Calculated properties

| crystal | symmetry | method | volume [Å3/atom] |
|---|---|---|---|
| IrPt4Ag3 | P3m1 | GGA-PBEsol | 15.4 |